DFT results

Ta2Nb10Sn3As [Pmmm] by BEEF-vdW -> average DOS within approximately ±0.4 eV of the Fermi level 1.014 states/eV per atom
cubic V3Ga2N [P4132] by DFT-r2SCAN -> average DOS within approximately ±0.4 eV of the Fermi level 0.580 states/eV per atom
rhombohedral ordered Cd0.5Hg0.5S0.5Te0.5 [R3m], neutral tellurium-site vacancy (next to 3 Cd and 1 Hg), relative to the pure elements, supercell of 32 atoms by DFT-PBEsol -> E_f 1.41 eV
CaZn2Al2 [P4/nmm], (110) surface, 8.3 Å film by DFT-r2SCAN -> surface energy per unit area 1.11 J m-2
hexagonal Ir5Co [P-62m] by DFT-r2SCAN (remark: not the ground state) -> average DOS within approximately ±0.2 eV of the Fermi level 1.066 states/eV per atom, spin polarization ratio near the Fermi energy 7.87 %, largest single-site spin moment (m_max) 2.029 Bohr magnetons
Hf2ZrTaS8 [Cm], Se substituting for S (site 6 of 8), 1 in 16 by r2SCAN+D3(BJ) -> ΔE_sub 0.49 eV
CdHg3Te4 [P-4m2] by DFT-r2SCAN -> lattice parameter a 4.651 angstrom, c 13.11 angstrom
rhombohedral La4Hf3O12 [R-3] by DFT-HSE06 -> theoretical density 8.294 g/cm³, mean nearest-neighbour distance 2.127 angstrom, lattice parameter a 5.774 angstrom, c 26.69 angstrom, average distance between Hf and its 6 nearest neighbours 2.080 angstrom
cubic Cs2NaTlF6 [Fm-3m] by DFT-HSE06 -> calculated maximum bandgap in the neighbourhood of the Fermi energy 5.668 eV, calculated E_LUMO − E_HOMO 5.668 eV
tetragonal BeAg2SnS4 [I-4], (100) surface, film thickness 8.4 Å by HISS -> calculated bandgap energy 2.75 eV
tetragonal Ba4Sr4Ca5 [I4/m], (100) surface, film thickness 7.4 Å by DFT-HSE06 (remark: doubtful: it includes the strain energy of another functional's geometry) -> surface energy per unit area 0.35 J m-2
tetragonal Zr4CuAs [P4/mcc] by MACE-MPA-0 (machine-learned potential) -> bulk elastic modulus 117 GPa
MnFe4Ni5 [P4/m], (110) surface, 3.9 Å film by MEAM (force field) -> surface energy per unit area 2.17 J m-2
CdZn6Te7 [R3m], neutral Zn vacancy (site 1 of 6), 42-atom cell by DFT-PBEsol -> calculated E_LUMO − E_HOMO 0.000 eV
Hf3ZrN4 [P-6m2], neutral Hf vacancy (site 2 of 2), 32-atom cell, from the pure elements by DFT-PBEsol -> E_f 4.27 eV
rhombohedral RbCd4P2As [R-3m] by DFT-PBEsol -> heat of formation -0.19 eV per atom
tetragonal CaRhAsF [P4/nmm] by r2SCAN+SOC -> average DOS within approximately ±0.4 eV of the Fermi level 0.449 states/eV per atom
tetragonal Zr2Co2Al [P4/mbm], neutral aluminum antisite on the zirconium site, supercell size: 30 atoms by DFT-HSE06 -> average DOS within approximately ±0.4 eV of the Fermi level 0.588 states/eV per atom
trigonal Ag3O [P-31m] by DFT-r2SCAN -> average DOS within approximately ±0.4 eV of the Fermi level 0.169 states/eV per atom
orthorhombic Ta4NbV3C8 [Pmm2] by DFT-HSE06 -> average DOS within approximately ±0.4 eV of the Fermi level 0.306 states/eV per atom
tetragonal MnGaGe [I4/mmm] by DFT-HSE06 -> calculated bandgap energy 0.00 eV
trigonal Cs2PbF6 [P-3m1] by DFT-PBEsol -> heat of formation -2.45 eV per atom
orthorhombic Pd5Au2Cu [Pbam] by DFT-HSE06 -> average DOS within approximately ±0.4 eV of the Fermi level 0.553 states/eV per atom
monoclinic AlB3N3As [Pm], neutral nitrogen-site vacancy (site 1 of 3), supercell size: 32 atoms by DFT (LDA) -> average DOS within approximately ±0.4 eV of the Fermi level 0.129 states/eV per atom